Computed values

- LaGdO3 [P3m1, trigonal]: PBE maximum atom-resolved spin moment 6.884 μ_B
- GaS, isolated sheet, 2L, θ = 180°, S atop S: PBE+D3(BJ) computed band-gap energy 2.24 eV
- ordered Pb2CSn0.5Ge0.5 [P3m1, trigonal], periodic 1/1 multilayer: SevenNet-0 (machine-learned potential) formation energy 0.94 eV per atom
- ordered SrSe0.5S0.5 [P4/mmm, tetragonal], periodic 1/1 multilayer: PBE mass density 4.017 g/cm3, average nearest-neighbor distance ⟨d_NN⟩ 3.093 angstrom, lattice constant a 4.374 angstrom, lattice parameter c 6.186 angstrom, average distance from Se to its 6 nearest neighbors 3.093 angstrom, average distance from S to its 6 nearest neighbors 3.093 angstrom